First-principles data

## non-crystalline As₂Se₃, one HF molecule, in the limiting constriction of one cell, whose centre lies 2.19 Å from the nearest atom of the undistorted network, shortest contact 2.60 Å for H···Se
rev-vdW-DF2 on r²SCAN+rVV10 geometries results
remark: not checked against measurements; a learned potential made the glass; the gas only turns or shifts at the saddle; a lower path may be missing
barrier to permeation (highest point of the easiest path through the glass, relative to the free gas): 0.06 eV
barrier to diffusion (highest point of the easiest path through the glass, relative to the lowest site): 0.57 eV

## amorphous SnO2, one triplet O2 molecule, at one cell's bottleneck, in a ring of 5 Sn and 5 O atoms, centred 1.64 Å from the nearest atom of the undisturbed glass, closest contact O to O 2.04 Å
r²SCAN on r²SCAN+rVV10 geometries results
remark: not checked against measurements; a learned potential made the glass; the search can miss sites where the gas takes an electron or reacts; the gas is partly an ion, which semilocal DFT favours; some of the gas's spin passes to the glass; a lower path may be missing
barrier to permeation (highest point of the easiest path through the glass, relative to the free gas): 4.05 eV
barrier to diffusion (highest point of the easiest path through the glass, relative to the lowest site): 2.71 eV

## non-crystalline La₂Si₂O₇, one Ar atom
rev-vdW-DF2 on r²SCAN+rVV10 geometries results
remark: not checked against measurements; a learned potential made the glass; in some cells one of the path's saddles is unconfirmed, so the barrier may be too low, or what the saddle joins is unconfirmed, or the top is approximate, as no saddle converged
barrier to permeation (highest point of the easiest path through the glass, relative to the free gas, median over 5 cells): 2.77 eV
barrier to diffusion (highest point of the easiest path through the glass, relative to the lowest site, median over 5 cells): 2.41 eV

## non-crystalline TiSi₂O₆, one CO molecule, at one cell's bottleneck, in a ring of 3 Ti, 3 Si and 6 O atoms, centred 2.06 Å from the nearest atom of the undisturbed glass, closest contact C to O 2.52 Å
r²SCAN+rVV10 results
remark: not checked against measurements; a learned potential made the glass
barrier to permeation (highest point of the easiest path through the glass, relative to the free gas): 0.96 eV
barrier to diffusion (highest point of the easiest path through the glass, relative to the lowest site): 1.29 eV
zero-point correction to the barrier to permeation: 0.06 eV

## non-crystalline WO₃, one N2 molecule
r²SCAN+rVV10 results
remark: not checked against measurements; a learned potential made the glass; its cells are open ones, with large voids; in some cells the gas only turns or shifts at the saddle, or a lower path may be missing, or the top is approximate, as no saddle converged, or what the saddle joins is unconfirmed, or the barrier is only a lower bound for its path
barrier to permeation (highest point of the easiest path through the glass, relative to the free gas, median over 3 cells): -0.15 eV
barrier to permeation with zero-point energy (highest point of the easiest path through the glass, relative to the free gas, median over 3 cells): -0.14 eV

## non-crystalline Hf₂Si₂O₅N₂, one triplet O2 molecule, in the limiting constriction of one cell, whose centre lies 1.23 Å from the nearest atom of the undistorted network, shortest contact 2.16 Å for O···Hf
rev-vdW-DF2 on r²SCAN+rVV10 geometries results
remark: not checked against measurements; a learned potential made the glass; bonds of the glass change; the search can miss sites where the gas takes an electron or reacts; for the intact gas, which may also react with the glass; what the saddle joins is unconfirmed; the gas is partly an ion, which semilocal DFT favours; some of the gas's spin passes to the glass; the top is approximate, as no saddle converged
barrier to permeation (highest point of the easiest path through the glass, relative to the free gas): 2.16 eV
barrier to diffusion (highest point of the easiest path through the glass, relative to the lowest site): 2.64 eV

## non-crystalline GeO₂, one H2O molecule
r²SCAN+rVV10 results
remark: not checked against measurements; a learned potential made the glass; in some cells what the saddle joins is unconfirmed, or one of the path's saddles is unconfirmed, so the barrier may be too low, or a lower path may be missing, or the gas only turns or shifts at the saddle
barrier to permeation (highest point of the easiest path through the glass, relative to the free gas, median over 5 cells): -0.20 eV
barrier to permeation with zero-point energy (highest point of the easiest path through the glass, relative to the free gas, median over 5 cells): -0.10 eV
barrier to diffusion (highest point of the easiest path through the glass, relative to the lowest site, median over 5 cells): 0.73 eV
barrier to diffusion with zero-point energy (highest point of the easiest path through the glass, relative to the lowest site, median over 5 cells): 0.70 eV

## non-crystalline Y₂Si₂O₇, one Kr atom, at one cell's bottleneck, in a ring of 4 Y, 3 Si and 7 O atoms, centred 0.24 Å from the nearest atom of the undisturbed glass, closest contact Kr to O 2.57 Å
PBE0-D3(BJ) on r²SCAN+rVV10 geometries results
remark: not checked against measurements; a learned potential made the glass; bonds of the glass change; a lower path may be missing
barrier to permeation (highest point of the easiest path through the glass, relative to the free gas): 4.48 eV
barrier to diffusion (highest point of the easiest path through the glass, relative to the lowest site): 3.88 eV

## amorphous Al2O3, one triplet O2 molecule
r²SCAN on r²SCAN+rVV10 geometries results
remark: not checked against measurements; a learned potential made the glass; the search can miss sites where the gas takes an electron or reacts; for the intact gas, which may also react with the glass; in some cells the gas reacts beyond the saddle, or the gas is partly an ion, which semilocal DFT favours, or some of the gas's spin passes to the glass, or a lower path may be missing, or what the saddle joins is unconfirmed, or the barrier is only a lower bound for its path, or the top is approximate, as no saddle converged, or the gas only turns or shifts at the saddle
barrier to permeation (highest point of the easiest path through the glass, relative to the free gas, median over 5 cells): 4.75 eV
barrier to diffusion (highest point of the easiest path through the glass, relative to the lowest site, median over 5 cells): 3.94 eV

## non-crystalline GeSe, one Ar atom, at one cell's bottleneck, in a ring of 8 Ge and 5 Se atoms, centred 1.97 Å from the nearest atom of the undisturbed glass, closest contact Ar to Se 2.93 Å
r²SCAN+rVV10 results
remark: not checked against measurements; a learned potential made the glass; the top is approximate, as no saddle converged
barrier to permeation (highest point of the easiest path through the glass, relative to the free gas): 1.53 eV
barrier to diffusion (highest point of the easiest path through the glass, relative to the lowest site): 1.72 eV
zero-point correction to the barrier to permeation: 0.02 eV

## non-crystalline GeSe₂, one H2 molecule, in the limiting constriction of one cell, whose centre lies 2.29 Å from the nearest atom of the undistorted network, shortest contact 2.49 Å for H···Se
PBE0-D3(BJ) on r²SCAN+rVV10 geometries results
remark: not checked against measurements; a learned potential made the glass
barrier to permeation (highest point of the easiest path through the glass, relative to the free gas): 0.32 eV
barrier to diffusion (highest point of the easiest path through the glass, relative to the lowest site): 0.48 eV

## borosilicate glass with an atomic ratio B:Si = 4:15 (modeled as Si₃₀B₈O₇₂), one CO2 molecule, at one cell's bottleneck, in a ring of 6 Si, 2 B and 8 O atoms, centred 1.98 Å from the nearest atom of the undisturbed glass, closest contact C to O 2.32 Å
r²SCAN on r²SCAN+rVV10 geometries results
remark: not checked against measurements; the glass is a bond-switching model
barrier to permeation (highest point of the easiest path through the glass, relative to the free gas): 1.06 eV
barrier to diffusion (highest point of the easiest path through the glass, relative to the lowest site): 1.29 eV

## hydrogenated amorphous silicon carbide (SiC:H) with 42% H (modelled as Si40C44H60), one He atom, at one cell's bottleneck, in a ring of 13 Si and 13 C atoms, centred 1.23 Å from the nearest atom of the undisturbed glass, closest contact He to H 1.78 Å
rev-vdW-DF2 on r²SCAN+rVV10 geometries results
remark: not checked against measurements; the glass is a bond-switching model
barrier to permeation (highest point of the easiest path through the glass, relative to the free gas): 0.63 eV
barrier to diffusion (highest point of the easiest path through the glass, relative to the lowest site): 0.65 eV

## non-crystalline HfAl₂O₅, one Ne atom, at one cell's bottleneck, in a ring of 2 Al, 2 Hf and 4 O atoms, centred 1.65 Å from the nearest atom of the undisturbed glass, closest contact Ne to Al 2.15 Å
rev-vdW-DF2 on r²SCAN+rVV10 geometries results
remark: not checked against measurements; a learned potential made the glass
barrier to permeation (highest point of the easiest path through the glass, relative to the free gas): 3.16 eV
barrier to diffusion (highest point of the easiest path through the glass, relative to the lowest site): 2.46 eV

## non-crystalline Al₃O₃N, one Kr atom, in the limiting constriction of one cell, whose centre lies 2 Å from the nearest atom of the undistorted network, shortest contact 2.44 Å for Kr···Al
PBE0-D3(BJ) on r²SCAN+rVV10 geometries results
remark: not checked against measurements; a learned potential made the glass; bonds of the glass change; what the saddle joins is unconfirmed; the top is approximate, as no saddle converged
barrier to permeation (highest point of the easiest path through the glass, relative to the free gas): 5.69 eV
barrier to diffusion (highest point of the easiest path through the glass, relative to the lowest site): 3.67 eV

## Si-rich hydrogenated amorphous silicon nitride (a-SiN:H, 13 at.% H, Si₅₂N₅₆H₁₆ supercell), one H2 molecule, at one cell's bottleneck, in a ring of 9 Si and 5 N atoms, centred 1.3 Å from the nearest atom of the undisturbed glass, closest contact H to H 1.91 Å
r²SCAN+rVV10 results
remark: not checked against measurements; the glass is a bond-switching model
barrier to permeation (highest point of the easiest path through the glass, relative to the free gas): 1.19 eV
barrier to diffusion (highest point of the easiest path through the glass, relative to the lowest site): 1.33 eV
zero-point correction to the barrier to permeation: 0.15 eV